First-principles data

compound	space group	system	theory	result
CaLaBiZrO6	R3	on the lattice of SrLaBiZrO6	HSE06	calculated lowest direct bandgap 4.898 eV; optical transition energy (median) 9.000 eV
ClLuO₄Sb₂	P4/mmm, tetragonal	-	WC	cell volume per atom 15 Å³ per atom